1. NaY(CO₃)₂ (sodium yttrium double carbonate) [P6₃/m]: HSE06 calculated least direct gap 6.43 eV